When CsLuO2 in P21/m is calculated with DD-RSH-CAM, the calculated Eg (DD-RSH-CAM) is 4.63 eV. We ran DFT (PBE) on the (10-14) face of SrYTe2 in No. 166 and found that its vacuum work function is 2.72 eV. We ran r2SCAN+rVV10 on TlZrSe2 in P-3m1 and found that its net magnetic moment μ is 0.00 μB per atom. When ThRuZn in No. 62 is calculated with DFT (PBEsol), the net magnetic moment μ is 0.00 μB per atom. We ran r2SCAN+rVV10 on the (11-2) surface of TlCl3 in C2/m and found that its surface formation energy is 0.18 J/m2. We ran r2SCAN meta-GGA on Y4Sn2C in No. 139 and found that its volumetric mass density is 5.49 g/cm^3, its E_hull (compound itself excluded from the hull) is -13 meV per atom, its cohesive energy Ec is 5.21 eV atom⁻¹ and its electronic DOS g(EF) is 0.06 per eV per atom. When tin in the (001) face of silicon at +2 percent strain with the bromine chemical potential set to Δμ = −0.48 eV is calculated with r2SCAN meta-GGA, the γ_surf is 0.790 J/m2, the chemical potential at which the surface clears is -1.10 eV, the average surface stress τ_avg is 0.0889 N/m and the margin to a phase boundary is 0.60 eV. We ran PBEsol on SiO2: α-quartz with 3 Ge and 1 O added, and 3 Si removed, in charge state −2, structure af9d27 and found that its net change in energy since the start is -0.93 eV. When Hf4Al12H in Cmmm (no spin) is calculated with r2SCAN meta-GGA, the atomic volume is 16.0 A^3/atom. We ran HSE06+D3 on AgCuAl2Te4 in P-4m2 and found that its atomic volume is 27.7 A^3/atom. We ran r2SCAN+rVV10 on Tl2Zn3Ga4S12 in No. 82 and found that its atomic volume is 22.0 A^3/atom. We ran r2SCAN meta-GGA on Pr4Zn2P2O5 in No. 186 and found that its volumetric mass density is 6.16 g/cm^3 and its E_hull (compound itself excluded from the hull) is 37 meV per atom. When BiMn2O6 in No. 12 is calculated with r2SCAN+U, the formation energy is -1.59 eV atom⁻¹. When LaIr in P4/mmm is calculated with r2SCAN+rVV10, the volumetric mass density is 12.16 g/cm^3, the cohesive energy Ec is 6.51 eV atom⁻¹ and the electronic DOS g(EF) is 0.31 per eV per atom. When SrGeTeO6 in No. 149 is calculated with HSE06 hybrid DFT, the calculated energy gap is 5.14 eV. When NaIn2Cl3 in No. 65 is calculated with r2SCAN+rVV10, the atomic volume is 26.6 A^3/atom.